monoclinic HfO2 [P2_1/c], Ta_{Hf}-H_{i} complex, defect charge 0, C1 point symmetry
functional: DFT (r2SCAN)
hydrogen–tantalum bond distance in the defect center: 1.736 angstrom
net spin magnetic moment: 0 μ_B